Q: What does HISS + transition-state theory with r2SCAN prefactors give for interstitial H in amorphous In-Sn-Zn oxide (In:Sn:Zn = 3:1:2) (145-atom sample no. 1) (remark: a learned potential made the glass; the activation energy is too high, to judge by measurements)?
A: The base-10 logarithm of the defect diffusivity in cm²/s at 100 °C in the +1 charge state is -17.7, the base-10 logarithm of the defect diffusivity in cm²/s at 200 °C in the +1 charge state is -14.4, the base-10 logarithm of the defect diffusivity in cm²/s at 300 °C in the +1 charge state is -12.3 and the base-10 logarithm of the defect diffusivity in cm²/s at 400 °C in the +1 charge state is -10.8.

Task: estimate the HSE06 + transition-state theory with r2SCAN prefactors result for interstitial hydrogen in amorphous gallium zinc oxide (Ga:Zn = 1:2) (S7 (156-atom structural model)) (remark: a learned potential made the glass; the activation energy is too high, to judge by measurements).
Answer: log10 of the defect diffusion coefficient in cm²/s at 100 °C, with the Fermi level at the CBM and trapping at charge -1 -20.6, log10 of the defect diffusion coefficient in cm²/s at 200 °C, with the Fermi level at the CBM and trapping at charge -1 -16.5, log10 of the defect diffusion coefficient in cm²/s at 300 °C, with the Fermi level at the CBM and trapping at charge -1 -13.8 and log10 of the defect diffusion coefficient in cm²/s at 400 °C, with the Fermi level at the CBM and trapping at charge -1 -12.0

Q: What does HSE06 + transition-state theory with r2SCAN prefactors give for interstitial hydrogen in amorphous indium gallium oxide (In:Ga = 3:1) (S5 (180-atom structural model)) (remark: a learned potential made the glass; the activation energy is too high, to judge by measurements)?
A: The base-10 logarithm of the defect diffusivity in cm²/s at 100 °C in the +1 charge state is -22.3, the base-10 logarithm of the defect diffusivity in cm²/s at 200 °C in the +1 charge state is -17.8, the base-10 logarithm of the defect diffusivity in cm²/s at 300 °C in the +1 charge state is -14.9 and the base-10 logarithm of the defect diffusivity in cm²/s at 400 °C in the +1 charge state is -12.9.

Task: estimate the DD-PBE0 + transition-state theory with r2SCAN prefactors result for V_O in a-InGaZnO4 (cooling rate 3 K/ps) (S3 (168-atom structural model)) (remark: a learned potential made the glass; not checked against measurements).
Answer: base-10 logarithm of the defect diffusivity in cm²/s at 100 °C in the +2 charge state -19.5, base-10 logarithm of the defect diffusivity in cm²/s at 200 °C in the +2 charge state -15.5, base-10 logarithm of the defect diffusivity in cm²/s at 300 °C in the +2 charge state -13.0 and base-10 logarithm of the defect diffusivity in cm²/s at 400 °C in the +2 charge state -11.3

Q: What does DD-PBE0 + transition-state theory with r2SCAN prefactors give for an O vacancy in amorphous In-Ga-Zn oxide (In:Ga:Zn = 1:4:1) (174-atom sample no. 5) (remark: a learned potential made the glass; not checked against measurements; the highest saddle's energy is only estimated)?
A: The base-10 logarithm of the defect diffusivity in cm²/s at 100 °C in the +2 charge state is -22.4, the base-10 logarithm of the defect diffusivity in cm²/s at 200 °C in the +2 charge state is -17.7, the base-10 logarithm of the defect diffusivity in cm²/s at 300 °C in the +2 charge state is -14.7 and the base-10 logarithm of the defect diffusivity in cm²/s at 400 °C in the +2 charge state is -12.7.

Q: What does DD-PBE0 + transition-state theory with r2SCAN prefactors give for oxygen vacancy in amorphous In–Ga–O (In:Ga = 1:1) (S3 (180-atom structural model)) (remark: a learned potential made the glass; not checked against measurements; the highest saddle's energy is only estimated; corrected for the glass's own relaxation)?
A: The log10 of the defect diffusion coefficient in cm²/s at 100 °C, with the Fermi level at the CBM and trapping at charge 0 is -24.5, the log10 of the defect diffusion coefficient in cm²/s at 200 °C, with the Fermi level at the CBM and trapping at charge 0 is -19.7 and the log10 of the defect diffusion coefficient in cm²/s at 300 °C, with the Fermi level at the CBM and trapping at charge 0 is -16.6.

Q: What does r2SCAN + transition-state theory give for interstitial H in amorphous In-Ga-Zn oxide (In:Ga:Zn = 3:2:1) (174-atom sample no. 8) (remark: a learned potential made the glass; the activation energy is too high, to judge by measurements)?
A: The base-10 logarithm of the defect diffusivity in cm²/s at 100 °C in the +1 charge state is -15.8, the base-10 logarithm of the defect diffusivity in cm²/s at 200 °C in the +1 charge state is -12.7, the base-10 logarithm of the defect diffusivity in cm²/s at 300 °C in the +1 charge state is -10.8 and the base-10 logarithm of the defect diffusivity in cm²/s at 400 °C in the +1 charge state is -9.5.

Task: estimate the HISS + transition-state theory with r2SCAN prefactors result for interstitial hydrogen in amorphous indium gallium oxide (In:Ga = 1:5) (S6 (180-atom structural model)) (remark: a learned potential made the glass; the activation energy is too high, to judge by measurements).
Answer: base-10 logarithm of the defect diffusivity in cm²/s at 100 °C in the +1 charge state -22.0, base-10 logarithm of the defect diffusivity in cm²/s at 200 °C in the +1 charge state -17.5, base-10 logarithm of the defect diffusivity in cm²/s at 300 °C in the +1 charge state -14.6 and base-10 logarithm of the defect diffusivity in cm²/s at 400 °C in the +1 charge state -12.6

Task: estimate the HSE06 (relaxed in HSE06) + transition-state theory with r2SCAN prefactors result for interstitial H in amorphous In-Ga-Zn-O with an In:Ga:Zn atomic ratio of 2:3:1 (S6 (174-atom structural model)) (remark: a learned potential made the glass; the activation energy is too high, to judge by measurements).
Answer: log10 of the defect diffusion coefficient in cm²/s at 100 °C, with the Fermi level at the CBM and trapping at charge -1 -21.2, log10 of the defect diffusion coefficient in cm²/s at 200 °C, with the Fermi level at the CBM and trapping at charge -1 -17.3, log10 of the defect diffusion coefficient in cm²/s at 300 °C, with the Fermi level at the CBM and trapping at charge -1 -14.6 and log10 of the defect diffusion coefficient in cm²/s at 400 °C, with the Fermi level at the CBM and trapping at charge -1 -12.8

Task: estimate the HISS + transition-state theory with r2SCAN prefactors result for interstitial hydrogen in amorphous gallium zinc oxide (Ga:Zn = 2:1) (S2 (168-atom structural model)) (remark: a learned potential made the glass; the activation energy is too high, to judge by measurements).
Answer: base-10 logarithm of the defect diffusivity in cm²/s at 100 °C in the +1 charge state -16.7, base-10 logarithm of the defect diffusivity in cm²/s at 200 °C in the +1 charge state -13.6, base-10 logarithm of the defect diffusivity in cm²/s at 300 °C in the +1 charge state -11.6 and base-10 logarithm of the defect diffusivity in cm²/s at 400 °C in the +1 charge state -10.2

Task: estimate the DD-PBE0 + transition-state theory with r2SCAN prefactors result for oxygen vacancy in amorphous indium–gallium–zinc oxide (In:Ga:Zn atomic ratio 1:2:1) (S8 (171-atom structural model)) (remark: a learned potential made the glass; not checked against measurements; corrected for the glass's own relaxation).
Answer: log10 of the defect diffusion coefficient in cm²/s at 100 °C, with the Fermi level at the CBM and trapping at charge 0 -32.4, log10 of the defect diffusion coefficient in cm²/s at 200 °C, with the Fermi level at the CBM and trapping at charge 0 -25.5, log10 of the defect diffusion coefficient in cm²/s at 300 °C, with the Fermi level at the CBM and trapping at charge 0 -21.0 and log10 of the defect diffusion coefficient in cm²/s at 400 °C, with the Fermi level at the CBM and trapping at charge 0 -17.9

Q: What does HSE06 + transition-state theory with r2SCAN prefactors give for interstitial H in amorphous In-Ga-Zn-O with an In:Ga:Zn atomic ratio of 2:1:2 (S5 (161-atom structural model)) (remark: a learned potential made the glass; the activation energy is too high, to judge by measurements)?
A: The base-10 logarithm of the defect diffusivity in cm²/s at 100 °C in the +1 charge state is -20.3, the base-10 logarithm of the defect diffusivity in cm²/s at 200 °C in the +1 charge state is -16.3, the base-10 logarithm of the defect diffusivity in cm²/s at 300 °C in the +1 charge state is -13.7 and the base-10 logarithm of the defect diffusivity in cm²/s at 400 °C in the +1 charge state is -11.9.

Task: estimate the HSE06 + transition-state theory with r2SCAN prefactors result for interstitial H in amorphous In-Ga-Zn oxide (In:Ga:Zn = 4:2:3) (168-atom sample no. 4) (remark: a learned potential made the glass; the activation energy is too high, to judge by measurements).
Answer: base-10 logarithm of the defect diffusivity in cm²/s at 100 °C in the +1 charge state -22.5, base-10 logarithm of the defect diffusivity in cm²/s at 200 °C in the +1 charge state -17.9, base-10 logarithm of the defect diffusivity in cm²/s at 300 °C in the +1 charge state -14.8 and base-10 logarithm of the defect diffusivity in cm²/s at 400 °C in the +1 charge state -12.7

Q: What does HSE06 (relaxed in HSE06) + transition-state theory with r2SCAN prefactors give for oxygen vacancy in amorphous In–Zn–O (In:Zn = 1:2) (S1 (156-atom structural model)) (remark: a learned potential made the glass; not checked against measurements; the highest saddle's energy is only estimated)?
A: The base-10 logarithm of the defect diffusivity in cm²/s at 100 °C in the +2 charge state is -19.9, the base-10 logarithm of the defect diffusivity in cm²/s at 200 °C in the +2 charge state is -16.0, the base-10 logarithm of the defect diffusivity in cm²/s at 300 °C in the +2 charge state is -13.5 and the base-10 logarithm of the defect diffusivity in cm²/s at 400 °C in the +2 charge state is -11.7.

Task: estimate the r2SCAN + transition-state theory result for oxygen vacancy in amorphous Ga–Zn–O (Ga:Zn = 1:5) (S7 (150-atom structural model)) (remark: a learned potential made the glass; not checked against measurements; corrected for the glass's own relaxation).
Answer: base-10 logarithm of the defect diffusivity in cm²/s at 100 °C in the +2 charge state -19.3, base-10 logarithm of the defect diffusivity in cm²/s at 200 °C in the +2 charge state -15.6, base-10 logarithm of the defect diffusivity in cm²/s at 300 °C in the +2 charge state -13.1 and base-10 logarithm of the defect diffusivity in cm²/s at 400 °C in the +2 charge state -11.3

Q: What does HISS + transition-state theory with r2SCAN prefactors give for an O vacancy in amorphous In-Ga-Zn oxide (In:Ga:Zn = 2:1:1) (171-atom sample no. 8) (remark: a learned potential made the glass; not checked against measurements)?
A: The base-10 logarithm of the defect diffusivity in cm²/s at 100 °C in the +2 charge state is -23.6, the base-10 logarithm of the defect diffusivity in cm²/s at 200 °C in the +2 charge state is -19.0, the base-10 logarithm of the defect diffusivity in cm²/s at 300 °C in the +2 charge state is -16.1 and the base-10 logarithm of the defect diffusivity in cm²/s at 400 °C in the +2 charge state is -14.0.